When K5AuAs2 (space group R-3m) is calculated with r2SCAN, the GH is 8.53 GPa, the polycrystalline Young's modulus (Hill) is 22.58 GPa, the c11 is 37.99 GPa, the c12 is 18.21 GPa and the c13 is 6.16 GPa.
When Co9B2Ge4 (space group I-42m, No. 121) ([001] axis strained by +4.5%, remaining dimensions unchanged) is calculated with PBEsol, the magnetization M is 0.3 Bohr magnetons per atom.
We ran MACE-MPA-0 (machine-learned potential) on SrTlO6Cl (space group P312) and found that its cell volume per atom is 15 Å³ per atom.
When Mo4NbAl3 (space group P4/mmm, No. 123) is calculated with PET-OMat-S (machine-learned potential) (remark: without LO-TO splitting), the top zone-centre optical mode is 353 1/cm.
We ran r2SCAN on Al5Ga3P7As (space group R3m, No. 160) and found that its electron band mass is 0.36 m0.
When Fr2AsOF5 (space group I4mm, No. 107) is calculated with B3LYP, the computed Eg (direct) is 5.425 eV.
When AgMo (space group Pm-3m, No. 221) is calculated with mBEEF, the cell volume per atom is 16 Å³ per atom.
When Ba2SrTi3O9 (space group Cm) is calculated with SCAN (remark: doubtful: it includes the strain energy of another functional's geometry), the ΔHf is -3.5 eV per atom.
We ran LDA on tungsten (space group Fd-3m, No. 227) and found that its density of electronic states g(E) within roughly 0.2 eV on either side of the Fermi level is 1.359 states/eV per atom.
We ran r2SCAN on LiCu3Au4 (space group I4/mmm, No. 139) and found that its cell volume per atom is 15 Å³ per atom.
When TeAs2 (space group P-3m1) (at 1 GPa) is calculated with LDA, the cell volume per atom is 24 Å³ per atom.
When Sn2InCuO6 (space group R3, No. 146) ([0001] axis strained by -4.5%, remaining dimensions unchanged) is calculated with MVS, the density of electronic states g(E) within roughly 0.2 eV on either side of the Fermi level is 0.732 states/eV per atom.